formula, space group, system, theory, remark, result
MgO2Zn, Pmc21, "Zr_{Mg} center, chemically ordered alloy, elemental reservoirs (Δμi = 0 for all species)", rev-vdW-DF2 with HSE06 band edges, an unsure finite-size correction; not checked against measurements, formation energy with Fermi level in mid gap -2.35 eV; most stable charge with Fermi level in mid gap 2 e
sphalerite (zinc sulphide), -, "Bi_{S} center, atoms exchanged with reservoirs of the pure elements", rev-vdW-DF2 with HSE06 band edges, not checked against measurements, formation energy with Fermi level in mid gap 4.07 eV; most stable charge with Fermi level in mid gap 0.00 e
rhombohedral BaTiO3, R3m, "Nb on Ba's site, with the pure elements as reservoirs", rev-vdW-DF2 with HSE06 band edges, not checked against measurements, formation energy with Fermi level in mid gap 1.81 eV; most stable charge with Fermi level in mid gap 3 e
silicon carbodiimide nitride, Aea2, "Rh_{Si} center, atoms exchanged with reservoirs of the pure elements", HSE06, a hybrid suits this metal reservoir poorly; not checked against measurements, formation energy with Fermi level in mid gap 5.98 eV; most stable charge with Fermi level in mid gap -1 e; formation energy with Fermi level at valence band top (charge +1) 6.00 eV; formation energy with Fermi level at valence band top (charge 0) 6.85 eV; formation energy with Fermi level at valence band top (charge -1) 8.88 eV; formation energy with Fermi level at valence band top (charge -2) 12.56 eV
Ge4S3Se, P-1, "Ta_{Ge} center, chemically ordered alloy, 2i position bonded to 3 sulfur atoms at 2.44 Å on average, referenced to the pure elemental phases", HSE06, a hybrid suits this metal reservoir poorly; not checked against measurements, formation energy with Fermi level in mid gap 0.43 eV; most stable charge with Fermi level in mid gap 0.00 e; formation energy with Fermi level at valence band top (charge +3) -0.78 eV; formation energy with Fermi level at valence band top (charge +2) -0.68 eV; formation energy with Fermi level at valence band top (charge +1) -0.31 eV; formation energy with Fermi level at valence band top (charge 0) 0.43 eV
MgSe8Zn7, F-43m, "C_{Se} center, ordered alloy, 16e site, 3 Zn + 1 Mg neighbours at a mean 2.47 Å, pure elements as reservoirs", r2SCAN with HSE06 band edges, not checked against measurements, formation energy with Fermi level in mid gap 5.45 eV; most stable charge with Fermi level in mid gap -1 e